Simulation summary

[HISS] diamond cubic Si in Fd-3m, Al on Si's site next to a vacancy of Si, net spin 1 μB at charge 0 and 2 μB at charge -1 (remark: the spin is unsure; from an extrapolated curve; such barriers missed their lab check, and real ones can be far lower): classical capture barrier from the configuration-coordinate curves (hole capture at charge -1) = 0.55 eV
[DD-r²SCAN] monoclinic InGaZnO4 in P2/m, vanadium incorporated on the Ga sublattice, cation-ordered structure, total magnetic moment 1 μB for q = +1 and 2 μB for q = 0 (remark: the carrier changes its orbital on the way; from an extrapolated curve; such barriers missed their lab check, and real ones can be far lower): classical capture barrier from the configuration-coordinate curves (hole capture at charge 0) = 0.41 eV